Simulation summary

Rb2AgCaI5 [Cmc21] / r2SCAN+rVV10 / zz component of the Ag electric-field-gradient tensor in its principal axis system 7.71 ×10²¹ V/m² / Ag-site field-gradient asymmetry parameter 0.41 / zz component of the Ca electric-field-gradient tensor in its principal axis system -1.18 ×10²¹ V/m² / Ca-site field-gradient asymmetry parameter 0.69 / Ca NQCC (absolute value) 1.16 MHz / Ca NQR frequency ν_NQR (highest line) 0.236 MHz
Ba2LaGaS5 [Cmc21] / r2SCAN+rVV10 / zz component of the La electric-field-gradient tensor in its principal axis system 3.67 ×10²¹ V/m² / La-site field-gradient asymmetry parameter 0.10 / La NQCC (absolute value) 18.3 MHz / La NQR frequency ν_NQR (highest line) 3.91 MHz / zz component of the Ga electric-field-gradient tensor in its principal axis system -6.24 ×10²¹ V/m² / Ga-site field-gradient asymmetry parameter 0.12